crystal; symmetry; case; functional; remark; result
HfZrWMo3; R3m; Fe substituting for Mo, 1 in 12; DFT (r2SCAN); doubtful; highest spin magnetic moment among all atomic sites 2.200 Bohr magnetons
Zn2SeTe; P3m1; neutral Zn vacancy (next to 4 Se), 32-atom cell, from the pure elements; DFT (PBE); -; defect formation enthalpy ΔHf 2.7 eV
ordered Ge0.75Sn0.25; P3m1; aluminum atom occupying a germanium lattice site (next to 1 Ge and 3 Sn), 1 out of 27; BLYP; doubtful: it includes the strain energy of another functional's geometry; ΔE_sub -0.2 eV
Co-Cu compound CoCu; P-6m2; (11-20)-oriented surface, t_film = 4.9 Å; DFT (PBEsol); -; "electronic density of states near the Fermi level (within about 0.2 eV) 1.164 states/eV per atom; degree of spin polarisation around EF -63.14 %; highest spin magnetic moment among all atomic sites 1.818 Bohr magnetons"